DFT results

zincblende Si0.5Ge0.5 (F-43m, no. 216), O in an interstitial position (O_i), an ordered alloy, charge 0, Cs symmetry, local vibrational mode: the 2nd highest of 2 by DFT (r2SCAN) → Δω_harm (¹⁶O → ¹⁸O at the defect O) -8.6 cm⁻¹, isotopic shift Δν in the harmonic approximation (³⁰Si relative to ²⁸Si at a site 1.61 Å from the O of the defect) -8.0 cm⁻¹
sinoite (disilicon dinitride oxide), substitutional Zn on the Si site (Zn_Si), spin state with total moment 3 μB for defect charge +1 and 2 μB for defect charge 0, metastable form of the defect at charge 0 by DD-r²SCAN (remark: the spin is unsure) → E(1+/0) - E_VBM 1.44 eV, donor ionization energy (1+/0) 6.61 eV
methylated a-SiO2 representing SiOCH, with surface densities of 2.8 nm⁻² for Si-CH3 and 1.4 nm⁻² for OH, reaction CF3C2H4SH → C3H4F3S* + H* (by S-H scission, opening one of the surface's Si-O bonds), in-plane cell area 1.45 nm², pressure of the gas 10 Pa by transition-state theory on HSE06-D3(BJ)//r²SCAN+rVV10 (remark: r2SCAN+rVV10 missed its lab check on sticking probabilities; one patch of a glass that a learned potential made; the slab may have a lower form; with estimated vibrations) → decadic logarithm of the rate coefficient in s⁻¹ for reaction out of the adsorbed state at 250 °C -2.0
gaseous 1-dimethylamino-2-methyl-2-propanol (Hdmamp), C atom (bonded to 3 H and C; one of 2 alike), in the isolated-molecule limit by r²SCAN on r²SCAN+rVV10 geometries → atoms-in-molecules (AIM) charge on C in the ground state -0.04 e, QTAIM charge of C in the presence of the core hole, including the hole's charge -1.11 e
regular Si-Si bond with added NH near the interface of Si4O5N2 on Si(001), in the silicon, 1.0 Å away from interface 1 by hybrid DFT (HSE06) (remark: one site in one model) → total spin magnetization in charge state 0 0.00 μ_B
lone Mo adatom on the Au-alloyed W(110) surface, with Au in 25% of top-layer sites by DFT (PBEsol) (remark: not checked against measurements; the added element's arrangement is assumed) → surface migration energy by the hopping mechanism, easiest direction 1.611 eV, barrier for replacement of a surface-layer atom by the adatom (exchange process) 0.985 eV
bare ruthenium(0001), MoCl5 adsorbed on a full inhibitor layer of ethanol (bound by EtOH → C2H5O* + ½ H2; 5.7 per nm²), 1.57 nm² supercell by transition-state theory on rev-vdW-DF2//r²SCAN+rVV10 (remark: not checked against measurements; it binds more strongly between the inhibitors; the adsorbed precursor is ionized, so this holds only at about one per cell; with estimated vibrations) → Arrhenius E_des for intact molecular desorption at 400 °C 1.28 eV, log10 of the molecular desorption rate constant in s⁻¹ at 250 °C 4.4, log10 of the molecular desorption rate constant in s⁻¹ at 400 °C 7.2, log10 of the molecular desorption rate constant in s⁻¹ at 550 °C 9.0
unimolecular decomposition of the isolated Sb(SiH3)2 cation to Sb(SiH3) + SiH3⁺ by ωB97M-V//ωB97X-D3(BJ) (remark: not checked against measurements) → ΔE of dissociation at 0 K 2.40 eV
interstitial O in amorphous In-Ga-O with an In/Ga atomic ratio of 1/5, peroxo species when q = 0, r(O–Ga) = 1.91, 2.04 Å and, for the partner atom, r(O′–Ga) = 2.08, 2.21 Å by hybrid DFT (HSE06) (remark: a learned potential made the glass; not checked against measurements, and a related check on crystals missed; one site in one model; includes a lasting rearrangement of the glass) → E(0/2−) - E_VBM 2.00 eV
gallium phosphide, substitutional Co on the Ga site (Co_Ga), 1 × 10^20 defects per cm^3, each with charge -1 and 3 unpaired electrons, no phonon scattering by free carriers by PBEsol (partly with r²SCAN force constants) + T-matrix and Boltzmann transport (remark: the same calculation in r2SCAN missed its lab check on dopants that give free carriers; the defect's scattering is probably a little low; leaves out scattering by the defect's spin or reorientation; the change in the bonds probably reaches beyond the atoms calculated) → κL reduction at room temperature 20 %, defect-induced thermal resistivity at room temperature 2.6 m K/kW
N on O's site in amorphous In-Ga-Zn oxide (In:Ga:Zn = 2:2:1), at an O site originally bonded to In at 2.12 Å, Zn at 2.13 Å, In at 2.19 Å, In at 2.25 Å by hybrid DFT (HSE06) (remark: a learned potential made the glass; not checked against measurements, and a related check on crystals missed; a single hole may be bound too weakly; one site in one model) → donor ionization energy (1+/0) 0.51 eV, E_CBM - E(0/1−) 1.14 eV, E(1+/0) - E_VBM 1.91 eV, acceptor ionization energy (0/1−) 1.27 eV
amorphous In-Ga-Zn-O (In:Ga:Zn = 1:1:4), Zn atom (bonded to 4 O; 3.43 Å from the defect) at an O vacancy holding one H (charge +1; as H on metal; the missing O was bonded to 4 Zn; nearest metals Zn at 2.1 Å, Zn at 2.3 Å, Zn at 2.4 Å, Zn at 2.6 Å and Zn at 3.3 Å) by HSE06 on r²SCAN geometries (remark: such values missed their lab check; a learned potential made the glass; includes a lasting rearrangement of the glass; the sign means little, as η is near 1) → ⁶⁷Zn quadrupole coupling constant (C_Q) 14.9 MHz
gallium arsenide, substitutional Zr on the Ga site (Zr_Ga) by DD-RSH-CAM (remark: this method missed its lab check) → highest stable defect charge state 1 e, minimum stable charge state 0.00 e
amorphous In-Ga-Zn-O (In:Ga:Zn = 1:4:1), In atom (bonded to 5 O; 2.66 Å from the defect) at interstitial H (charge +1; as a hydroxyl; nearest metals Ga at 2.4 Å, Ga at 2.5 Å, Ga at 2.6 Å, Ga at 2.6 Å and In at 2.7 Å) by HSE06 on r²SCAN geometries (remark: such values missed their lab check, which had only other elements; a learned potential made the glass) → ¹¹⁵In nuclear quadrupole coupling constant (C_Q) -239 MHz
gaseous Mo(CO)2(NO)⁺, singlet, cation of: dicarbonyl(nitrosyl)molybdenum by ωB97X-D3(BJ) → net Hirshfeld charge on the Mo atom 0.79 e, Hirshfeld charge q(CO) of each carbonyl ligand 0.08 e, Hirshfeld charge on the nitrosyl ligand 0.05 e
interstitial H in amorphous In-Ga-O with an In/Ga atomic ratio of 2/1 by HISS (remark: a learned potential made the glass; not checked against measurements) → between-sample standard deviation of the +1/-1 thermodynamic transition level, with each charge state at its energetically most favorable site and the -1 state restricted to the hydride 0.13 eV